Task: estimate the r²SCAN+rVV10 result for triclinic SbAsSe₄ [No. 1].
Answer: formation energy -0.16 eV per atom

Q: What does r2SCAN give for rhombohedral Mg₆Bi₃Sb [No. 148]?
A: The formation energy is -0.33 eV per atom.

Task: estimate the r2SCAN result for trigonal MgTi₂CN₂ [No. 164].
Answer: magnetic moment 0.00 μB per atom

Q: What does r²SCAN+U give for tetragonal MoSbO₄ [No. 109]?
A: The shear modulus is 85 GPa and the Young's modulus is 223 GPa.

Task: estimate the r²SCAN+U result for SrMnO2(SO4) [P21/m].
Answer: calculated band gap 1.97 eV

Task: estimate the r²SCAN+U result for monoclinic Cu₄Fe₂O₅ [No. 7].
Answer: bulk modulus 84 GPa

Q: What does r2SCAN give for orthorhombic GeMoO₅ [No. 46]?
A: The density is 4.26 g/cm³ and the cohesive energy is 5.30 eV/atom.

Q: What does r2SCAN give for Ti3CrC [P21/m]?
A: The volume is 14.0 Å³ per atom.

Task: estimate the r2SCAN result for PtTi4N3 [P-6m2].
Answer: volume 11.1 Å³ per atom

Task: estimate the r²SCAN+U result for tetragonal CaBiFeO₄ [No. 107].
Answer: calculated least direct gap 1.96 eV

Task: estimate the r²SCAN+rVV10 result for O1-NiO2 [P-3m1].
Answer: shear modulus 54 GPa and Young's modulus 134 GPa

Task: estimate the r²SCAN+rVV10 result for rhombohedral CaAc₂AgAs₃ [No. 160].
Answer: density 6.72 g/cm³, energy above competing phases 58 meV/atom and cohesive energy 4.52 eV/atom

Task: estimate the r2SCAN result for monoclinic Li₂Y₂FeS₅ [No. 8].
Answer: volume 20.2 Å³ per atom

Q: What does r2SCAN give for orthorhombic TiP₂S₆(111) surface [No. 43] (remark: may be polar)?
A: The surface energy is 0.20 J/m².

Task: estimate the r2SCAN result for monoclinic CuSc₂O₄ [No. 11].
Answer: formation energy -2.83 eV per atom

Task: estimate the r²SCAN+rVV10 result for tetragonal NbMn₂ [No. 139].
Answer: largest atomic moment 3.48 μB, magnetisation 0.00 T, size of the spin polarisation at Fermi level 0.00 % and lead of parallel spins over the best other order -114 meV per magnetic atom

Q: What does r2SCAN give for tetragonal CaSi₂Sb [No. 129]?
A: The magnetic moment is 0.00 μB per atom.

Task: estimate the r2SCAN result for monoclinic Cs₂Mg₃H₈ [No. 12].
Answer: mean energy to give off all its H2 1.04 eV per molecule and mass that it can give off as H2 2.33 %

Task: estimate the r2SCAN result for trigonal MgSi₃ [No. 147].
Answer: volume 19.8 Å³ per atom

Task: estimate the r²SCAN+rVV10 result for monoclinic BiTi₂O₆ [No. 15].
Answer: density 6.02 g/cm³, energy above competing phases 17 meV/atom and cohesive energy 5.92 eV/atom

Task: estimate the r²SCAN+rVV10 result for triclinic Hf₂MoO₇ [No. 2].
Answer: formation energy -3.08 eV per atom

Q: What does r2SCAN give for triclinic CaB₂TeO₆ [No. 2]?
A: The magnetic moment is 0.00 μB per atom.

Q: What does r2SCAN give for monoclinic Mn₄AlSnGe [No. 12] (remark: the magnetic order is undecided)?
A: The magnetic moment is 0.00 μB per atom.

Q: What does r²SCAN+rVV10 give for Si2Se3 [P1]?
A: The volume is 28.3 Å³ per atom.

Q: What does r²SCAN+rVV10 give for monoclinic SnGeSiS₆ [No. 14]?
A: The formation energy is -0.54 eV per atom.

Task: estimate the r2SCAN result for tetragonal InVO₄(001) surface [No. 88].
Answer: ionization energy 8.13 eV

Q: What does r²SCAN+U give for orthorhombic NdFeO₃(010) surface [No. 62]?
A: The surface energy is 1.31 J/m².

Q: What does HSE06 give for trigonal Cs₉(CN)₂Cl₇ [No. 157]?
A: The calculated band gap is 6.49 eV.

Q: What does r²SCAN+rVV10 give for NaHgSb [F-43m]?
A: The bulk modulus is 42 GPa.

Q: What does r²SCAN+rVV10 give for monoclinic Sn₃O₂ [No. 4]?
A: The formation energy is -1.14 eV per atom.

Q: What does r2SCAN give for MoCrSi4 [Cmmm]?
A: The shear modulus is 187 GPa and the Young's modulus is 434 GPa.

Q: What does r²SCAN+rVV10 give for rhombohedral Ba₃Mn₂As₂Te₂ [No. 166]?
A: The volume is 32.4 Å³ per atom.